DFT results

Task: estimate the r²SCAN+U result for NiCoFeO4 (Imma).
Answer: elastic tensor component C44 94.3 GPa, elastic tensor component C55 98.8 GPa and elastic tensor component C66 58.0 GPa

Q: What does r2SCAN give for Ca5Rh2Zn5 (C2/m)?
A: The elastic tensor component C44 is 22.9 GPa, the elastic tensor component C55 is 17.4 GPa, the elastic tensor component C66 is 26.2 GPa, the elastic tensor component C15 is -4.5 GPa, the elastic tensor component C25 is 5.9 GPa and the elastic tensor component C35 is -6.1 GPa.

Q: What does r2SCAN give for Ba4Ag2Zn (I4/mmm)?
A: The elastic tensor component C11 is 36.5 GPa, the elastic tensor component C12 is 11.3 GPa, the elastic tensor component C13 is 11.9 GPa, the elastic tensor component C33 is 37.0 GPa, the elastic tensor component C44 is 9.2 GPa and the elastic tensor component C66 is 8.4 GPa.

Task: estimate the r2SCAN result for Au4InSn5 (Immm).
Answer: elastic tensor component C11 92.0 GPa, elastic tensor component C12 57.0 GPa, elastic tensor component C13 52.2 GPa, elastic tensor component C22 76.7 GPa, elastic tensor component C23 51.5 GPa and elastic tensor component C33 107 GPa

Q: What does r2SCAN give for CuAl (P2_1/m)?
A: The elastic tensor component C46 is -4.8 GPa.

Task: estimate the r2SCAN result for KCrZrS4 (Pm).
Answer: elastic tensor component C46 -1.0 GPa

Q: What does r²SCAN+rVV10 give for La2MgZnTe5 (Cmc2_1)?
A: The elastic tensor component C11 is 98.6 GPa, the elastic tensor component C12 is 33.8 GPa, the elastic tensor component C13 is 36.9 GPa, the elastic tensor component C22 is 86.3 GPa, the elastic tensor component C23 is 33.9 GPa and the elastic tensor component C33 is 81.3 GPa.

Task: estimate the r2SCAN result for La3Al4Ge2 (C2/m).
Answer: elastic tensor component C46 -0.5 GPa

Task: estimate the r2SCAN result for Sc8CoAg2 (C2/m).
Answer: elastic tensor component C44 42.1 GPa, elastic tensor component C55 21.5 GPa, elastic tensor component C66 42.1 GPa, elastic tensor component C15 -3.1 GPa, elastic tensor component C25 3.2 GPa and elastic tensor component C35 0.6 GPa

Task: estimate the r2SCAN result for Rh3Al4 (R-3m).
Answer: elastic tensor component C11 296 GPa, elastic tensor component C12 119 GPa, elastic tensor component C13 112 GPa, elastic tensor component C33 278 GPa, elastic tensor component C44 57.0 GPa and elastic tensor component C14 -2.5 GPa

Task: estimate the r2SCAN result for V2MoAl (P4_2/mmc).
Answer: elastic tensor component C11 326 GPa, elastic tensor component C12 115 GPa, elastic tensor component C13 130 GPa, elastic tensor component C33 336 GPa, elastic tensor component C44 43.7 GPa and elastic tensor component C66 65.5 GPa

Task: estimate the r²SCAN+rVV10 result for C12H9ClMnN8 (P-1).
Answer: elastic tensor component C44 8.4 GPa, elastic tensor component C55 3.7 GPa, elastic tensor component C66 4.3 GPa, elastic tensor component C14 0.4 GPa, elastic tensor component C15 1.1 GPa and elastic tensor component C16 -2.6 GPa

Task: estimate the r2SCAN result for Sr2CaRh4Sn3 (P-4m2).
Answer: elastic tensor component C11 120 GPa, elastic tensor component C12 61.5 GPa, elastic tensor component C13 73.8 GPa, elastic tensor component C33 122 GPa, elastic tensor component C44 23.8 GPa and elastic tensor component C66 46.8 GPa

Q: What does r2SCAN give for YSc3Se6 (P2_1/m)?
A: The elastic tensor component C44 is 42.7 GPa, the elastic tensor component C55 is 29.3 GPa, the elastic tensor component C66 is 26.2 GPa, the elastic tensor component C15 is 7.9 GPa, the elastic tensor component C25 is -0.3 GPa and the elastic tensor component C35 is -4.8 GPa.

Q: What does r²SCAN+rVV10 give for C18H16Cl2N4O2S2 (P-1)?
A: The elastic tensor component C11 is 24.6 GPa, the elastic tensor component C12 is 8.9 GPa, the elastic tensor component C13 is 5.5 GPa, the elastic tensor component C22 is 35.6 GPa, the elastic tensor component C23 is 16.1 GPa and the elastic tensor component C33 is 18.2 GPa.

Task: estimate the r²SCAN+rVV10 result for Cs2SiSe2S (C2/m).
Answer: elastic tensor component C46 -0.2 GPa

Task: estimate the r²SCAN+rVV10 result for BaLaCuS3 (Cmcm).
Answer: elastic tensor component C44 4.3 GPa, elastic tensor component C55 34.0 GPa and elastic tensor component C66 40.5 GPa

Q: What does r2SCAN give for Zr6RuIn (R-3)?
A: The elastic tensor component C11 is 162 GPa, the elastic tensor component C12 is 55.8 GPa, the elastic tensor component C13 is 65.6 GPa, the elastic tensor component C33 is 178 GPa, the elastic tensor component C44 is 46.8 GPa and the elastic tensor component C14 is 8.2 GPa.

Task: estimate the r2SCAN result for Y2Co2Sn2C (C2/m).
Answer: elastic tensor component C44 33.8 GPa, elastic tensor component C55 55.5 GPa, elastic tensor component C66 37.1 GPa, elastic tensor component C15 17.2 GPa, elastic tensor component C25 17.1 GPa and elastic tensor component C35 -11.4 GPa

Q: What does r2SCAN give for MgPdIn4 (I4/mcm)?
A: The elastic tensor component C11 is 92.9 GPa, the elastic tensor component C12 is 44.9 GPa, the elastic tensor component C13 is 48.9 GPa, the elastic tensor component C33 is 108 GPa, the elastic tensor component C44 is 20.0 GPa and the elastic tensor component C66 is 26.8 GPa.

Task: estimate the r²SCAN+rVV10 result for K3CeBi3Se8 (R-3m).
Answer: elastic tensor component C11 69.1 GPa, elastic tensor component C12 19.9 GPa, elastic tensor component C13 18.9 GPa, elastic tensor component C33 43.5 GPa, elastic tensor component C44 18.8 GPa and elastic tensor component C14 -8.5 GPa

Q: What does r²SCAN+rVV10 give for triarsenic acid (P-1)?
A: The elastic tensor component C11 is 108 GPa, the elastic tensor component C12 is 3.5 GPa, the elastic tensor component C13 is 26.5 GPa, the elastic tensor component C22 is 68.7 GPa, the elastic tensor component C23 is 17.3 GPa and the elastic tensor component C33 is 49.8 GPa.

Q: What does r²SCAN+U give for CaVSi4O11 (Pna2_1)?
A: The elastic tensor component C44 is 16.7 GPa, the elastic tensor component C55 is 37.0 GPa and the elastic tensor component C66 is 30.2 GPa.

Q: What does r2SCAN give for LuCr2Si2 (I4/mmm)?
A: The elastic tensor component C11 is 155 GPa, the elastic tensor component C12 is 84.2 GPa, the elastic tensor component C13 is 58.6 GPa, the elastic tensor component C33 is 234 GPa, the elastic tensor component C44 is 85.8 GPa and the elastic tensor component C66 is 72.4 GPa.